Simulation summary

BeTe [P-3m1] / HSE06+D3 (remark: doubtful) / CBM effective mass 0.35 m_e
C4H4FN3O [P21/c] / SCAN / CBM effective mass 3.16 m_e
monoclinic Ge$_{2}$TeS$_{3}$ [C2, no. 5], +1% uniaxial strain along [010] / WC / CBM effective mass 0.89 m_e
monoclinic Rb$_{2}$TeBr$_{2}$Cl$_{2}$I$_{2}$ [C2/m, no. 12], -4.5% uniaxial strain along [010], other dimensions held / MN12-SX (remark: doubtful) / CBM effective mass 0.46 m_e